Simulation summary

CF₂ adsorbed on bare W-terminated WC(0001), molecular adsorbate, areal density 1.14 nm⁻²
functional: vdW-DF2
remark: at best metastable, as a reacted form is lower in r2SCAN+rVV10
shortest interfacial C-W bond, adsorbate C to substrate W: 2.13 Å